Computed values

Ir-Pt-Zn compound IrPtZn6 (space group Fmmm, #69) by r²SCAN => Vzz at the Ir nucleus 13.5 ×10²¹ V/m², asymmetry parameter of the electric field gradient at Ir 0.84, unsigned quadrupole coupling constant (QCC) of Ir 266 MHz, maximum iridium nuclear quadrupole resonance (NQR) frequency 148 MHz, Vzz at the Pt nucleus -20.8 ×10²¹ V/m², asymmetry parameter of the electric field gradient at Pt 0.56
Ca-Ti-Pt-Al compound CaTiPt2Al (space group I-4m2, #119) by r²SCAN => Vzz at the Pt nucleus 27.3 ×10²¹ V/m², asymmetry parameter of the electric field gradient at Pt 0.99
sodium silver iridium chloride NaAg2IrCl6 (space group R-3, #148) by r²SCAN => Vzz at the Ir nucleus -0.63 ×10²¹ V/m², asymmetry parameter of the electric field gradient at Ir 0.00, unsigned quadrupole coupling constant (QCC) of Ir 12.3 MHz, maximum iridium nuclear quadrupole resonance (NQR) frequency 6.17 MHz
Zr-Rh-Au compound Zr3Rh2Au3 (space group P-62m, #189) by r²SCAN => Vzz at the Au nucleus 29.1 ×10²¹ V/m², asymmetry parameter of the electric field gradient at Au 0.14, unsigned quadrupole coupling constant (QCC) of Au 385 MHz, maximum gold nuclear quadrupole resonance (NQR) frequency 193 MHz
Ti-Mn-Ir compound Ti2MnIr (space group P4/mmm, #123) by r²SCAN => Vzz at the Ir nucleus -11.8 ×10²¹ V/m², asymmetry parameter of the electric field gradient at Ir 0.00, unsigned quadrupole coupling constant (QCC) of Ir 233 MHz, maximum iridium nuclear quadrupole resonance (NQR) frequency 117 MHz
Ir-Cu-Zn compound IrCuZn (space group C2/m, #12) by r²SCAN => Vzz at the Ir nucleus -9.38 ×10²¹ V/m², asymmetry parameter of the electric field gradient at Ir 0.74, unsigned quadrupole coupling constant (QCC) of Ir 185 MHz, maximum iridium nuclear quadrupole resonance (NQR) frequency 101 MHz
Ta-Mo-Au compound Ta5Mo4Au (space group P4/mmm, #123) by r²SCAN => Vzz at the Au nucleus -13.6 ×10²¹ V/m², asymmetry parameter of the electric field gradient at Au 0.00, unsigned quadrupole coupling constant (QCC) of Au 180 MHz, maximum gold nuclear quadrupole resonance (NQR) frequency 89.8 MHz
C6H12Cl2HgN4O3 (space group P-1) by r²SCAN+rVV10 => Vzz at the Hg nucleus -38.4 ×10²¹ V/m², asymmetry parameter of the electric field gradient at Hg 0.48, unsigned quadrupole coupling constant (QCC) of Hg 359 MHz, maximum mercury nuclear quadrupole resonance (NQR) frequency 186 MHz
W-Mn-Ir compound WMnIr2 (space group P4/mmm, #123) by r²SCAN => Vzz at the Ir nucleus -6.49 ×10²¹ V/m², asymmetry parameter of the electric field gradient at Ir 0.69, unsigned quadrupole coupling constant (QCC) of Ir 128 MHz, maximum iridium nuclear quadrupole resonance (NQR) frequency 68.9 MHz
La-Ir compound La5Ir2 (space group C2/c, #15) by r²SCAN => Vzz at the Ir nucleus 28.0 ×10²¹ V/m², asymmetry parameter of the electric field gradient at Ir 0.59, unsigned quadrupole coupling constant (QCC) of Ir 552 MHz, maximum iridium nuclear quadrupole resonance (NQR) frequency 292 MHz
Rb4AuI2Br (space group P2/m) by r²SCAN+rVV10 => Vzz at the Au nucleus -1.69 ×10²¹ V/m², asymmetry parameter of the electric field gradient at Au 0.22, unsigned quadrupole coupling constant (QCC) of Au 22.3 MHz, maximum gold nuclear quadrupole resonance (NQR) frequency 11.3 MHz
La-Au-Pb compound LaAuPb (space group P6_3/mmc, #194) by r²SCAN => Vzz at the Au nucleus 26.1 ×10²¹ V/m², asymmetry parameter of the electric field gradient at Au 0.00
radium iridium bromide Ra5IrBr5 (space group C2/m, #12) by r²SCAN+rVV10 => Vzz at the Ir nucleus 36.0 ×10²¹ V/m², asymmetry parameter of the electric field gradient at Ir 0.26, unsigned quadrupole coupling constant (QCC) of Ir 709 MHz, maximum iridium nuclear quadrupole resonance (NQR) frequency 359 MHz
SrCaPt2Ga2 (space group P-3m1) by r²SCAN => Vzz at the Pt nucleus 23.6 ×10²¹ V/m², asymmetry parameter of the electric field gradient at Pt 0.00
iridium platinum antimonide IrPt3Sb8 (space group R-3, #148) by r²SCAN => Vzz at the Ir nucleus -6.20 ×10²¹ V/m², asymmetry parameter of the electric field gradient at Ir 0.00, unsigned quadrupole coupling constant (QCC) of Ir 122 MHz, maximum iridium nuclear quadrupole resonance (NQR) frequency 61.2 MHz, Vzz at the Pt nucleus -5.14 ×10²¹ V/m², asymmetry parameter of the electric field gradient at Pt 0.36
Sc2MgPt4In (space group P4/mmm) by r²SCAN => Vzz at the Pt nucleus 4.92 ×10²¹ V/m², asymmetry parameter of the electric field gradient at Pt 0.52
W-Fe-Pd compound WFePd6 (space group P4/mmm, #123) by r²SCAN => Vzz at the W nucleus 4.08 ×10²¹ V/m², asymmetry parameter of the electric field gradient at W 0.40, Vzz at the Fe nucleus 11.7 ×10²¹ V/m², asymmetry parameter of the electric field gradient at Fe 0.14
Co-Rh-Ga-Al compound Co2Rh4GaAl (space group P4/mmm, #123) by r²SCAN => Vzz at the Al nucleus -0.09 ×10²¹ V/m², asymmetry parameter of the electric field gradient at Al 0.00, unsigned quadrupole coupling constant (QCC) of Al 0.305 MHz, maximum aluminum nuclear quadrupole resonance (NQR) frequency 0.091 MHz
La-Rh-Pt compound La3Rh8Pt (space group R-3m, #166) by r²SCAN => Vzz at the Pt nucleus -27.5 ×10²¹ V/m², asymmetry parameter of the electric field gradient at Pt 0.00
Sc-Pt-Zn compound Sc2PtZn3 (space group Fmmm, #69) by r²SCAN => Vzz at the Pt nucleus 39.8 ×10²¹ V/m², asymmetry parameter of the electric field gradient at Pt 0.05
thorium iridium arsenide Th2IrAs2 (space group P6_3/mmc, #194) by r²SCAN => Vzz at the Th nucleus -1.38 ×10²¹ V/m², unsigned quadrupole coupling constant (QCC) of Th 104 MHz, maximum thorium nuclear quadrupole resonance (NQR) frequency 31.1 MHz, Vzz at the Ir nucleus 33.1 ×10²¹ V/m², asymmetry parameter of the electric field gradient at Ir 0.00
La2AuGe2 (space group C2/m) by r²SCAN => Vzz at the Au nucleus 35.9 ×10²¹ V/m², asymmetry parameter of the electric field gradient at Au 0.09, unsigned quadrupole coupling constant (QCC) of Au 475 MHz, maximum gold nuclear quadrupole resonance (NQR) frequency 238 MHz
Y-Au-Sn compound Y2AuSn2 (space group C2/m, #12) by r²SCAN => Vzz at the Au nucleus 7.21 ×10²¹ V/m², asymmetry parameter of the electric field gradient at Au 0.31, unsigned quadrupole coupling constant (QCC) of Au 95.4 MHz, maximum gold nuclear quadrupole resonance (NQR) frequency 48.5 MHz
La-Ni-Au compound La5Ni2Au2 (space group Cmce, #64) by r²SCAN => Vzz at the Au nucleus -13.7 ×10²¹ V/m², asymmetry parameter of the electric field gradient at Au 0.80